| Formula | System | Functional | Remark | Result |
|---|---|---|---|---|
| amorphous In-Zn-O with In:Zn = 2:1 | Zn atom (neighbours O at 2.03, 2.07, 2.19 and 2.21 Å; H at 1.65 Å; nearest metal Zn at 3.07 Å; 1.65 Å from the defect) at two interstitial H from a split H2 (charge 0; as one H on metal and a hydroxyl; the metals nearest to either H are Zn at 1.6 Å, Zn at 2.4 Å, In at 2.5 Å, Zn at 2.6 Å and In at 2.7 Å) | r2SCAN meta-GGA | such values missed their lab check; a learned potential made the glass | QCC C_Q for Zn-67 14.9 MHz; EFG asymmetry parameter η 0.78 |
| amorphous In-Zn-O with In:Zn = 1:2 | Zn atom (bonded to 4 O; 2.62 Å from the defect) at interstitial H (charge -1; as a hydroxyl; nearest metals Zn at 2.5 Å, Zn at 2.6 Å, Zn at 2.6 Å, In at 2.7 Å and In at 2.7 Å) | r2SCAN meta-GGA | such values missed their lab check; a learned potential made the glass; it may ionize in a larger cell; metals trap two of the electrons, and in HSE06 such forms are almost never as stable as charge +1; includes a lasting rearrangement of the glass | QCC C_Q for Zn-67 18.9 MHz; EFG asymmetry parameter η 0.54 |
| In-Ga-Zn oxide (amorphous, 2:1:3 metal atomic ratio) | Zn atom (bonded to 4 O at 1.88 to 2.14 Å), quenched sample no. 3, free of defects | r²SCAN with semicore states | such values missed their lab check; a learned potential made the glass | QCC C_Q for Zn-67 -29.6 MHz |
| amorphous In-Zn-O with In:Zn = 1:3 | Zn atom (bonded to 4 O; 3.47 Å from the defect) at interstitial H (charge +1; as a hydroxyl; nearest metals Zn at 2.3 Å, Zn at 2.4 Å, Zn at 2.5 Å, Zn at 2.8 Å and In at 3.3 Å) | r2SCAN meta-GGA | such values missed their lab check; a learned potential made the glass; includes a lasting rearrangement of the glass | QCC C_Q for Zn-67 25.8 MHz; EFG asymmetry parameter η 0.69 |
| amorphous Ga-Zn-O with Ga:Zn = 1:1 | Zn atom (bonded to 4 O; 3.87 Å from the defect) at an O vacancy holding one H (charge -1; as H on metal; the missing O was bonded to 2 Ga and 1 Zn; nearest metals Ga at 1.9 Å, Zn at 2.1 Å, Ga at 2.6 Å, Zn at 3.0 Å and Zn at 3.1 Å) | r2SCAN meta-GGA | such values missed their lab check; a learned potential made the glass; metals trap two of the electrons | QCC C_Q for Zn-67 32.8 MHz; EFG asymmetry parameter η 0.08 |
| In-Ga-Zn oxide (amorphous, 1:1:4 metal atomic ratio) | Zn atom (bonded to 4 O; 3.31 Å from the defect) at an O vacancy with one H 3.4 Å away (charge -1; as H on metal; the missing O was bonded to 1 Ga and 2 Zn; the metals nearest to the vacant site are Zn at 1.6 Å, Zn at 1.7 Å, Zn at 2.1 Å, Zn at 2.2 Å and Zn at 3.3 Å) | LAK on r²SCAN geometries | such values missed their lab check; a learned potential made the glass; it may ionize in a larger cell; metals trap two of the electrons, and in HSE06 such forms are almost never as stable as charge +1; includes a lasting rearrangement of the glass | QCC C_Q for Zn-67 21.3 MHz |
| amorphous In-Ga-Zn oxide (In:Ga:Zn = 1:2:1) | Zn atom (bonded to 5 O at 1.93 to 2.48 Å), defect-free, quenched sample 6 | r²SCAN with semicore states | such values missed their lab check; a learned potential made the glass | QCC C_Q for Zn-67 -15.6 MHz |
| In-Ga-Zn oxide (amorphous, 5:1:6 metal atomic ratio) | Zn atom (bonded to 3 O; to 4 O without the defect; 1.78 Å from the defect) at an O vacancy holding one H (charge -1; as H on metal; the missing O was bonded to 2 In and 2 Zn; nearest metals Zn at 1.8 Å, In at 1.9 Å, In at 1.9 Å, Zn at 2.5 Å and Zn at 3.1 Å) | LAK on r²SCAN geometries | such values missed their lab check; a learned potential made the glass; the structure isn't a minimum in HSE06; metals trap two of the electrons, and in HSE06 such forms are almost never as stable as charge +1 | QCC C_Q for Zn-67 -9.7 MHz |
| amorphous Ga-Zn oxide (Ga:Zn = 5:1) | Zn atom (bonded to 4 O at 1.89 to 2.01 Å) (the higher in coupling of 2 such), defect-free, quenched sample 5 | LAK on r²SCAN geometries | such values missed their lab check; a learned potential made the glass | QCC C_Q for Zn-67 -12.9 MHz |
| amorphous Ga-Zn-O with Ga:Zn = 2:1 | Zn atom (bonded to 4 O; 3.46 Å from the defect) at interstitial H (charge -1; as H on metal; nearest metals Ga at 1.6 Å, Zn at 2.1 Å, Zn at 2.8 Å, Ga at 2.9 Å and Zn at 3.5 Å) | r2SCAN meta-GGA | such values missed their lab check; a learned potential made the glass; usually not the lowest form at this charge; includes a lasting rearrangement of the glass | QCC C_Q for Zn-67 -24.3 MHz; EFG asymmetry parameter η 0.80 |
| amorphous In-Zn-O with In:Zn = 1:1 | Zn atom (bonded to 5 O; to 4 O without the defect; 2.43 Å from the defect) at interstitial H (charge -1; as a hydroxyl; nearest metals Zn at 2.4 Å, Zn at 2.5 Å, Zn at 2.8 Å, Zn at 2.8 Å and Zn at 2.8 Å) | HSE06 on r²SCAN geometries | such values missed their lab check; a learned potential made the glass; it may ionize in a larger cell; metals trap two of the electrons, and in HSE06 such forms are almost never as stable as charge +1 | QCC C_Q for Zn-67 -5.8 MHz |
| amorphous Ga-Zn oxide (Ga:Zn = 1:2) | Zn atom (bonded to 4 O; 2.90 Å from the defect) at interstitial H (charge -1; as a hydroxyl; nearest metals Zn at 2.4 Å, Zn at 2.4 Å, Ga at 2.5 Å, Zn at 2.9 Å and Zn at 3.1 Å) | HSE06 on r²SCAN geometries | such values missed their lab check; a learned potential made the glass; metals trap two of the electrons, and in HSE06 such forms are almost never as stable as charge +1; includes a lasting rearrangement of the glass; the sign means little, as η is near 1 | QCC C_Q for Zn-67 19.5 MHz |
| a-InGaZnO4 obtained at a quenching rate of 270 K ps⁻¹ | Zn atom (bonded to 4 O and 1 H; to 5 O without the defect; 1.79 Å from the defect) at an O vacancy with one H 2.3 Å away (charge -1; as H on metal; the missing O was bonded to 2 In and 2 Zn; the metals nearest to the vacant site are Zn at 1.6 Å, In at 1.8 Å, Zn at 1.9 Å, In at 2.3 Å and Ga at 3.4 Å) | LAK on r²SCAN geometries | such values missed their lab check; a learned potential made the glass; it may ionize in a larger cell; metals trap two of the electrons, and in HSE06 such forms are almost never as stable as charge +1 | QCC C_Q for Zn-67 -7.8 MHz |
| amorphous Ga-Zn-O with Ga:Zn = 1:5 | Zn atom (bonded to 4 O; 2.77 Å from the defect) at an O vacancy (charge 0; the missing O was bonded to 1 Ga and 2 Zn; nearest metals Zn at 1.6 Å, Zn at 1.6 Å, Ga at 2.4 Å, Zn at 2.7 Å and Zn at 2.8 Å) | HSE06 on r²SCAN geometries | such values missed their lab check; a learned potential made the glass | QCC C_Q for Zn-67 20.4 MHz |
| In-Ga-Zn oxide (amorphous, 1:3:6 metal atomic ratio) | Zn atom (with a share of the trapped electrons; neighbours O at 2.00, 2.04 and 2.09 Å; nearest metal Ga at 2.37 Å; 5.36 Å from the defect) at an O vacancy holding one H (charge -1; as H on metal; the missing O was bonded to 2 Ga and 2 Zn; nearest metals Zn at 1.8 Å, Zn at 2.2 Å, Ga at 2.7 Å, Ga at 3.1 Å and Ga at 3.4 Å) | LAK on r²SCAN geometries | such values missed their lab check; a learned potential made the glass; it may ionize in a larger cell; metals trap two of the electrons, and in HSE06 such forms are almost never as stable as charge +1 | QCC C_Q for Zn-67 31.6 MHz; EFG asymmetry parameter η 0.54 |
| In-Ga-Zn oxide (amorphous, 1:1:2 metal atomic ratio) | Zn atom (bonded to 4 O; 3.22 Å from the defect) at an O vacancy with one H 3.1 Å away (charge -1; as H on metal; the missing O was bonded to 1 In, 1 Ga and 2 Zn; the metals nearest to the vacant site are In at 1.7 Å, In at 2.1 Å, Zn at 2.2 Å, Ga at 2.7 Å and Zn at 3.2 Å) | HSE06 on r²SCAN geometries | such values missed their lab check; a learned potential made the glass; metals trap two of the electrons, and in HSE06 such forms are almost never as stable as charge +1; includes a lasting rearrangement of the glass | QCC C_Q for Zn-67 14.2 MHz |
| amorphous In-Ga-Zn oxide (In:Ga:Zn = 2:3:1) | Zn atom (bonded to 5 O; 2.96 Å from the defect) at interstitial H (charge +1; as a hydroxyl; nearest metals Ga at 2.3 Å, Ga at 2.5 Å, Ga at 2.5 Å, Ga at 2.9 Å and Zn at 3.0 Å) | HSE06 on r²SCAN geometries | such values missed their lab check; a learned potential made the glass; includes a lasting rearrangement of the glass | QCC C_Q for Zn-67 -23.4 MHz |
| In-Ga-Zn oxide (amorphous, 3:1:1 metal atomic ratio) | Zn atom (bonded to 4 O at 1.93 to 2.00 Å), quenched sample no. 6, free of defects | r²SCAN with semicore states | such values missed their lab check; a learned potential made the glass | QCC C_Q for Zn-67 -6.0 MHz |
| amorphous In-Ga-Zn oxide (In:Ga:Zn = 2:1:1) | Zn atom (bonded to 4 O; 3.30 Å from the defect) at interstitial H (charge -1; as H on metal; nearest metals Ga at 1.6 Å, In at 2.6 Å, Ga at 2.7 Å, Zn at 2.7 Å and Ga at 2.8 Å) | HSE06 on r²SCAN geometries | such values missed their lab check; a learned potential made the glass; usually not the lowest form at this charge | QCC C_Q for Zn-67 14.9 MHz |
| amorphous In-Zn-O with In:Zn = 1:5 | Zn atom (bonded to 4 O; 2.93 Å from the defect) at interstitial H (charge -1; as a hydroxyl; nearest metals Zn at 2.4 Å, Zn at 2.6 Å, Zn at 2.7 Å, Zn at 2.9 Å and Zn at 3.0 Å) | HSE06 on r²SCAN geometries | such values missed their lab check; a learned potential made the glass; it may ionize in a larger cell; metals trap two of the electrons, and in HSE06 such forms are almost never as stable as charge +1 | QCC C_Q for Zn-67 -27.4 MHz |
| In-Ga-Zn oxide (amorphous, 1:4:1 metal atomic ratio) | Zn atom (bonded to 4 O; 3.35 Å from the defect) at an O vacancy with one H 2.5 Å away (charge +1; as H on metal; the missing O was bonded to 3 Ga; the metals nearest to the vacant site are Ga at 1.8 Å, Ga at 2.2 Å, Ga at 2.3 Å, Zn at 2.8 Å and Ga at 3.1 Å) | LAK on r²SCAN geometries | such values missed their lab check; a learned potential made the glass | QCC C_Q for Zn-67 -28.1 MHz |
| amorphous In-Ga-Zn oxide (In:Ga:Zn = 5:1:3) | Zn atom (bonded to 5 O; to 4 O without the defect; 2.77 Å from the defect) at interstitial H (charge -1; as a hydroxyl; nearest metals Ga at 2.3 Å, Zn at 2.4 Å, In at 2.7 Å, Zn at 2.8 Å and In at 2.9 Å) | LAK on r²SCAN geometries | such values missed their lab check; a learned potential made the glass; it may ionize in a larger cell; metals trap two of the electrons, and in HSE06 such forms are almost never as stable as charge +1; includes a lasting rearrangement of the glass | QCC C_Q for Zn-67 28.1 MHz |
| In-Ga-Zn oxide (amorphous, 4:2:3 metal atomic ratio) | Zn atom (bonded to 4 O and 1 H; to 4 O without the defect; 1.75 Å from the defect) at an O vacancy with one H 2.8 Å away (charge -1; as H on metal; the missing O was bonded to 3 In; the metals nearest to the vacant site are In at 1.9 Å, In at 2.0 Å, In at 2.5 Å, In at 3.1 Å and In at 3.2 Å) | r2SCAN meta-GGA | such values missed their lab check; a learned potential made the glass; metals trap two of the electrons, and in HSE06 such forms are almost never as stable as charge +1 | QCC C_Q for Zn-67 20.2 MHz; EFG asymmetry parameter η 0.67 |
| In-Ga-Zn oxide (amorphous, 3:2:1 metal atomic ratio) | Zn atom (bonded to 6 O at 2.08 to 2.47 Å), quenched sample no. 5, free of defects | LAK on r²SCAN geometries | such values missed their lab check; a learned potential made the glass | QCC C_Q for Zn-67 20.7 MHz |